DFT results

Compound	System	Functional	Remark	ΔE_B(Hf 4f7/2) relative to the substrate line [eV]	Hf 4f7/2 BE shift from the substrate line (initial-state part only) [eV]	Hf 4f7/2 XPS shift due to final-state effects, measured from the substrate's own peak [eV]
hydroxylated m-HfO2(-111) with terminal and bridging OH coverages of 2.3 and 2.3 nm⁻²	surface Hf atom (bonded to 6 O, and to Cl of the adsorbate; 1.6 Å below the adsorbate-free surface's top heavy atom; one of 2 alike) beside intact adsorbed SOCl2, coverage 0.76 × 10¹⁴ cm⁻²	r2SCAN ΔSCF on r2SCAN+rVV10 geometries	its lab check passed, but had no case like this; partly dissociated, with a bond stretched by over 18%; at best metastable, as a reacted form is lower; less sure for a transition metal in a compound	0.19	0.12	0.07